DFT results

According to PBE, 4H-Ag(0001) (4.8-Å-thick slab) has a surface formation energy of 0.73 J/m^2. In the lab, Ag (phase not stated) shows a mean surface energy of 1.12 J/m² (at melting point).
At the PET-MAD-S 1.6 (machine-learned potential) level, Al3AsP2(010) (space group Imm2) (11.8-Å-thick slab) shows a surface formation energy of 0.98 J/m^2.
According to PBEsol, C49 Si2Zr(001) (5.5-Å-thick slab) has a surface formation energy of 1.85 J/m^2.
At the MACE-MPA-0 (machine-learned potential) level, La4OS5(010) (space group Cm) (6.4-Å-thick slab) shows a surface formation energy of 0.68 J/m^2.
At the PET-OMAD-S (machine-learned potential) level, the (001) surface of Ta6Mo (space group C2/m) (21.7 Å film) shows a surface formation energy of 2.95 J/m^2.
According to PET-OMat-S (machine-learned potential), B2CoNi(100) (space group Pmn21) (7.4-Å-thick slab) has a surface formation energy of 2.70 J/m^2.
At the r2SCAN level, Cu2GeSe3(010) (space group Cc) (17.9-Å-thick slab) shows a surface formation energy of 0.42 J/m^2.
At the r²SCAN+SOC level, the (11-20) surface of Ta2AsP (space group P-6m2) (5.0 Å film) (remark: doubtful: it includes the strain energy of another functional's geometry) shows a surface formation energy of 2.15 J/m^2.
According to PBE, a (100)-oriented surface of rutile (O2Ti) (11.6-Å-thick slab) has a surface formation energy of 0.63 J/m^2. Measurements on O2Ti (rutile, P42/mnm) find a mean surface energy of 2.2 J/m² (surface enthalpy).
At the PBEsol level, O4SnTi(010) (space group Cmmm) (13.3-Å-thick slab) shows a surface formation energy of 0.79 J/m^2.
According to PBE, wurtzite BeSe(11-20) (space group P63mc) (3.7-Å-thick slab) has a surface formation energy of 0.33 J/m^2.
According to PET-OMat-S (machine-learned potential), CoHfNiSi2(100) (space group I-4m2) (3.7-Å-thick slab) has a surface formation energy of 2.06 J/m^2.
At the optB86b-vdW level, BaO6PbS(110) (space group F-43m) (8.8-Å-thick slab) (remark: doubtful: it includes the strain energy of another functional's geometry) shows a surface formation energy of 0.62 J/m^2.
According to RPBE, CoRh(11-20) (space group P-6m2) (8.0-Å-thick slab) (remark: doubtful: it includes the strain energy of another functional's geometry) has a surface formation energy of 2.06 J/m^2.
At the PBE level, F6HfLi2(11-20) (space group P-31m) (7.5-Å-thick slab) shows a surface formation energy of 0.85 J/m^2.
At the PET-MAD-S 1.6 (machine-learned potential) level, AlGaNi2(110) (space group Fm-3m) (6.1-Å-thick slab) shows a surface formation energy of 1.46 J/m^2.
At the PET-OMat-S (machine-learned potential) level, cristobalite-type AsBO4(100) (space group I-4) (4.5-Å-thick slab) shows a surface formation energy of 1.32 J/m^2.
According to MACE-MPA-0+D3(BJ) (machine-learned potential), the (010) surface of TaNbP2 (space group Pc) (9.4 Å film) has a surface formation energy of 2.82 J/m^2.
At the PBEsol level, Al2Ru(100) (space group I4/mmm) (7.9-Å-thick slab) (remark: doubtful: it includes the strain energy of another functional's geometry) shows a surface formation energy of 2.72 J/m^2.
At the PBEsol level, Co3Ni2(001) (space group C2/m) (7.7-Å-thick slab) shows a surface formation energy of 3.04 J/m^2.
At the SevenNet-0 (machine-learned potential) level, AlN2Sc(11-20) (space group P3m1) (6.7-Å-thick slab) shows a surface formation energy of 1.24 J/m^2.
According to rVV10, the (110) surface of CsCl-type MgRh (space group Pm-3m) (6.6 Å film) (remark: doubtful: it includes the strain energy of another functional's geometry) has a surface formation energy of 1.72 J/m^2.
According to PET-OMat-S (machine-learned potential), As2InTi(11-20) (space group P3m1) (8.4-Å-thick slab) has a surface formation energy of 0.17 J/m^2.
According to PBEsol, the (11-20) surface of In2PSb (space group R3m) (8.9 Å film) (remark: doubtful: it includes the strain energy of another functional's geometry) has a surface formation energy of 0.46 J/m^2.
At the r2SCAN level, Al4CuPt(110) (space group Cmme) (8.9-Å-thick slab) (remark: doubtful: it includes the strain energy of another functional's geometry) shows a surface formation energy of 1.20 J/m^2.
According to SevenNet-l3i5 (machine-learned potential), the (010) surface of Ta3CN2 (space group Amm2) (18.3 Å film) has a surface formation energy of 2.47 J/m^2.
At the PBEsol level, CoPtSi2Ti2(010) (space group P21/m) (5.6-Å-thick slab) shows a surface formation energy of 2.70 J/m^2.
At the rigid-ion Morse (force field) level, a (11-20)-oriented surface of geikielite (MgO3Ti) (space group R-3) (7.6-Å-thick slab) shows a surface formation energy of 1.75 J/m^2.
At the PBE level, O4RuTi(010) (space group Cmmm) (6.7-Å-thick slab) shows a surface formation energy of 0.47 J/m^2.
According to MACE-MPA-0 (machine-learned potential), the (11-20) surface of SbAs (space group R3m) (18.3 Å film) has a surface formation energy of 0.48 J/m^2.
At the PET-OMAD-S (machine-learned potential) level, the (010) surface of M'-YTaO4 (space group P2/c) (11.1 Å film) shows a surface formation energy of 0.75 J/m^2.
At the LDA (VWN) level, AlB2-type Al2Th(11-20) (11.0-Å-thick slab) (remark: doubtful: it includes the strain energy of another functional's geometry) shows a surface formation energy of 1.66 J/m^2.